Calculated properties

tetragonal ZrPdIn₅ (P4/mmm); DFT (PBEsol); bulk modulus B_0: 86 GPa
Cd3BeS2Se2 (R3m); PET-OMat-S (machine-learned potential); bulk modulus B_0: 53 GPa
rhombohedral Rb₃YI₆ (R3̄); HSE03; bulk modulus B_0: 9 GPa
monoclinic ScPS₂ (Cm); r2SCAN meta-GGA; bulk modulus B_0: 23 GPa
trigonal Hf₃Se₅Te (P3m1); rVV10; bulk modulus B_0: 34 GPa
monoclinic Pd₂Pt₂Al (C2/m); DFT (PBEsol); bulk modulus B_0: 224 GPa
rhombohedral CsIrS₂ (R3m); DFT (PBEsol); bulk modulus B_0: 78 GPa
cubic InP (F4̄3m); DFT (PBEsol); bulk modulus B_0: 66 GPa [lab value: bulk modulus 71 GPa (cubic)]
Mn5Ni (P-62m); MACE-MPA-0 (machine-learned potential); bulk modulus B_0: 127 GPa
YCuIn3 (I4mm); PET-MAD-S 1.6 (machine-learned potential); bulk modulus B_0: 72 GPa
LiHfPtGa (F-43m); DFT (PBEsol); bulk modulus B_0: 149 GPa
tetragonal SrSiAs₂ (I4̄2d); PET-OMat-S (machine-learned potential); bulk modulus B_0: 43 GPa
Lu3AlN (Pm-3m); r2SCAN meta-GGA; bulk modulus B_0: 107 GPa
orthorhombic MgHg₂SSe₂ (Cmc2₁); PET-OMat-S (machine-learned potential); bulk modulus B_0: 46 GPa
monoclinic ordered HgS₀.₅Se₀.₂₅Te₀.₂₅ (C2/m); PET-OMat-S (machine-learned potential); bulk modulus B_0: 51 GPa
orthorhombic ordered BaMg₀.₅Cd₁.₅Ge₂ (C222); r2SCAN meta-GGA; bulk modulus B_0: 51 GPa
Rb2SeI4 (I4/mmm); optB88-vdW; bulk modulus B_0: 11 GPa
Al4NP3 (Amm2); DFT (PBEsol); bulk modulus B_0: 98 GPa
tetragonal K₂TeBr₄I₂ (I4/m); HISS; bulk modulus B_0: 8 GPa
Ge3S4Se2 (P3m1); HSE06+D3(BJ); bulk modulus B_0: 48 GPa
trigonal Mg₂Al₂S₂Se₃ (P3̄m1); rVV10; bulk modulus B_0: 41 GPa
tetragonal Cu₂ZnBr₄ (P4̄2m); GFN1-xTB (tight binding); bulk modulus B_0: 23 GPa
trigonal Au₂AgSn₂ (P3m1); DFT (PBEsol); bulk modulus B_0: 84 GPa
monoclinic ordered Sc₀.₅In₀.₅N (Cm); DFT (PBEsol); bulk modulus B_0: 136 GPa
monoclinic ordered Cs₀.₅Rb₀.₅AuBrF₂ (Cm); DFT (PBEsol); bulk modulus B_0: 9 GPa
rhombohedral BaIrGe₂ (R3̄m); DFT-LDA; bulk modulus B_0: 94 GPa
monoclinic FeCo₃Pd₂ (P2/m); DFT (PBEsol); bulk modulus B_0: 211 GPa
monoclinic B₄NP₂As (Pm); DFT (PBEsol); bulk modulus B_0: 184 GPa
rhombohedral ordered Ge₀.₈Sn₀.₂Te (R3̄m); PET-MAD-S 1.6 (machine-learned potential); bulk modulus B_0: 46 GPa
monoclinic Na₂ZnSiSe₂S₂ (C2); MACE-MPA-0 (machine-learned potential); bulk modulus B_0: 29 GPa
orthorhombic HfTi₂Fe₃Al₆ (Imm2); DFT (PBEsol); bulk modulus B_0: 155 GPa
trigonal ordered BeHg₂Se₂.₅Te₀.₅ (P3m1); DFT (PBEsol); bulk modulus B_0: 52 GPa